DFT results

At the DFT (PBE) level, Zn2STe (P-4m2) (-3% biaxial strain in the (001) plane, other dimensions held) shows an energy difference ΔE with respect to the unstrained lattice of 18.62 meV/atom and a mean in-plane normal stress in the tension-positive convention of -4.156 GPa.
At the MACE-MPA-0 (machine-learned potential) level, Ba3RhNbO7 (I4mm) (+2.4% biaxial strain in the (100) plane) shows a cell volume per atom of 16 Å^3/atom.